DFT results

Compound  Case  Functional  Result
zinc blende ZnO with Ca on 41.7% of the cation sites  stress-free, one quasi-random Zn28Ca20O48 cell  r²SCAN+rVV10  mean Bader charge of Zn 1.25 e; mean Bader charge of Ca 1.52 e; mean Bader charge of O -1.36 e
layered hexagonal (held flat) Zn0.67Mg0.33O with Al on 12.5% of the cation sites and compensating vacancies on 6.25% of the cation sites  stress-free, one quasi-random Zn23Mg16Al6O48 cell  r²SCAN+rVV10  mean Bader charge of Zn 1.31 e; mean Bader charge of Mg 1.74 e; mean Bader charge of Al 2.58 e; mean Bader charge of O -1.53 e
zinc blende ZnO with Si on 2.08% of the cation sites and compensating vacancies on 2.08% of the cation sites  stress-free, one quasi-random Zn46SiO48 cell  r²SCAN+rVV10  mean Bader charge of Zn 1.28 e; mean Bader charge of Si 3.29 e; mean Bader charge of O -1.30 e
Na+Ga co-substituted rocksalt ZnO (cation-site fractions: 16.7% Na, 16.7% Ga)  zero pressure, one Zn32Na8Ga8O48 SQS  r²SCAN+rVV10  mean Bader charge of Zn 1.32 e; mean Bader charge of Ga 1.95 e; mean Bader charge of Na 0.85 e; mean Bader charge of O -1.35 e